DFT results

the study of adsorption in BEEF-vdW (on RPBE's structures) run on hexagonal VSi2(0001), slab: large finished: Bayesian error estimate for the CH3 adsorption energy (BEEF-vdW) = 0.13 eV